Calculated properties

Formula  Space group  Case  Functional  Remark  E_f [eV per atom]  measured
Cu5Ir  Cmmm, No. 65  -  N12  -  0.07  -
Co4Cu3  I4/mmm  -  DFT-r2SCAN  -  0.09  -
SrPt2P2  I4/mmm, No. 139  -  RPA@r2SCAN  -  -0.70  -
rhombohedral lanthanum gallate  R-3c, No. 167  -  DFT-PBEsol  -  -2.81  -
Mn2CuGa  P4/mmm, No. 123  -  PET-OMat-S (machine-learned potential)  -  -0.04  -
BeCu2GeO4  I-4  -  DFT-HSE06  -  -1.44  -
AgNi4Sn  F-43m, No. 216  -  SevenNet-l3i5 (machine-learned potential)  -  -0.06  -
ordered In0.5Ga0.5Te0.75S0.25  Cmcm, No. 63  -  DFT-r2SCAN  -  -0.42  -
tungsten carbide  I4_1/amd, No. 141  -  RPA@r2SCAN  -  0.37  WC (P-6m2): formation enthalpy -37.7 kJ/mol (298 K)
ordered Hf0.2Ti0.8N  I4/mmm, No. 139  -  DFT-PBEsol  -  -1.89  -
Pt2Ni  Immm, No. 71  spins ferromagnetic  DFT-r2SCAN  -  -0.07  -
Ga3As2Se  P-3m1  -  DFT-HSE06  doubtful: it includes the strain energy of another functional's geometry  -0.19  -